First-principles data

r2SCAN+rVV10 predicts that monoclinic BaS2F10 (C2/c) has an exfoliation energy (E_exf) of 12.8 meV/Å^2, a layer exfoliation energy (ΔE_exf) of 23 meV per atom, an ionisation energy I of the free-standing layer of 7.97 eV and a 1L electron affinity of 2.64 eV.